Simulation summary

Formula & Space group & Theory & Result \\
\hline
C10H10N2O8S2Zn & P-1 & r²SCAN+rVV10 & electron DOS effective mass 9.1 mₑ; effective DOS Nc (T = 300 K) 6.9e+20 per cm³; spacing of the two lowest CBs 0.00 eV; effective hole mass 28 mₑ; hole DOS effective mass 15 mₑ; NV (300 K) 1.4e+21 per cm³ \\
triclinic MgCoCl4·8H2O & #2 & r²SCAN+U+rVV10 & calculated electronic band gap 3.75 eV \\
triclinic C12H16O2 & #2 & r²SCAN+rVV10 & splitting of the top two valence bands 0.01 eV \\
tetragonal Ti2NiRuSb2 & #122 & r²SCAN & G-modulus 69.1 GPa; elastic modulus 179 GPa; Poisson ratio 0.30; density ρ 7.62 g/cm^3; bulk modulus −V(∂P/∂V) 148 GPa; universal anisotropy index A^U 0.00 \\
C18H20N4 & P-1 & r²SCAN+rVV10 & 24 component of the elastic stiffness tensor in Voigt notation -0.7 GPa; 25 component of the elastic stiffness tensor in Voigt notation -0.7 GPa; 26 component of the elastic stiffness tensor in Voigt notation 0.7 GPa; 34 component of the elastic stiffness tensor in Voigt notation -2.6 GPa; 35 component of the elastic stiffness tensor in Voigt notation 9.0 GPa; 36 component of the elastic stiffness tensor in Voigt notation -4.6 GPa \\
rhombohedral MnHfO3 & #148 & r²SCAN+U & calculated minimum vertical gap between the valence and conduction bands 4.04 eV; calculated band gap with SOC 3.88 eV \\
triclinic C20H22MnN12O4 & #2 & HSE & calculated electronic band gap 3.70 eV \\
Ca2YAg3 & Cmmm & r²SCAN & imaginary part of the interband dielectric function at 3 eV 4.2; imaginary part of the interband dielectric function at 5 eV 3.4 \\
orthorhombic Y7Au2S2 & #44 & r²SCAN & bare plasma frequency ωpl 2.01 eV; r.m.s. Fermi speed 2.87 ×10⁵ m/s; ρ·λ 36.8 ×10⁻¹⁶ Ω m²; lowest plasma frequency ωp 1.12 eV; ωp,max 3.10 eV; ρ × λ (best axis) 16.2 ×10⁻¹⁶ Ω m² \\
YRuRh2B & P4/mmm & r²SCAN & n(Y 4d) per atom summed over filled states 2.0; Y 4d-band center vs. EF (occupied states) -2.40 eV; n(Ru 4d) per atom summed over filled states 7.3; Ru 4d-band center vs. EF (occupied states) -1.99 eV; n(Rh 4d) per atom summed over filled states 8.2; Rh 4d-band center vs. EF (occupied states) -2.72 eV \\
cubic TiCoRhGa & #216 & r²SCAN & unscreened plasma energy of the conduction electrons 3.03 eV; ħω of the lowest plasmon 15.68 eV; percentage of solar radiation absorbed by an opaque slab 50 %; daylight transmission at 10 nm thickness 19 %; mean imaginary part of the interband dielectric function from 800 to 2500 nm 20 \\
orthorhombic LaYNiPt & #38 & r²SCAN & average Bader volume of La 22.6 Å³; average Bader volume of Y 16.4 Å³; average Bader volume of Ni 22.1 Å³; average Bader volume of Pt 29.3 Å³ \\